Computed values

Task: estimate the r2SCAN+rVV10 result for a bilayer of GaSe-type GaInS2 (S-In-Ga-S from the bottom) on HfSe2 with its upper layer shifted 7/12 of the cell's long diagonal from AbC CaaC stacking (stacking written bottom first, anion sites capitalized, strained to a common cell, AbC AbbA stacking sits at 1/3) (remark: not checked against measurements).
Answer: energy relative to AbC AbbA stacking 15.78 meV per unit cell, vdW gap d_vdW (atomic plane to atomic plane) 3.218 Å and electrostatic potential difference (vacuum above minus vacuum below) 353.2 mV

Q: What does optB86b-vdW give for a bilayer of GaSe-type GaInSe2 (Se-In-Ga-Se from the bottom) on ZrSe2 in AbC CaaC stacking (anion positions in capital letters, lowest plane first, strained to remove the lattice mismatch) (remark: not checked against measurements; sensitive to the choice of valence shells)?
A: The energy relative to AbC AbbA stacking is 80.60 meV per unit cell and the vdW gap d_vdW (atomic plane to atomic plane) is 3.632 Å.

Q: What does DFT-LDA give for a bilayer of GaSe-type GaInS2 (S-Ga-In-S from the bottom) on SnSe2 in AbC BccB stacking (anion positions in capital letters, lowest plane first, strained to remove the lattice mismatch) (remark: not checked against measurements)?
A: The energy relative to AbC AbbA stacking is 6.71 meV per unit cell, the vdW gap d_vdW (atomic plane to atomic plane) is 2.952 Å, the electrostatic potential difference (vacuum above minus vacuum below) is -276.5 mV, the interlayer shear mode of rigid layers is 15.5 cm⁻¹ and the interlayer breathing frequency ωLB in the rigid-layer model is 28.6 cm⁻¹.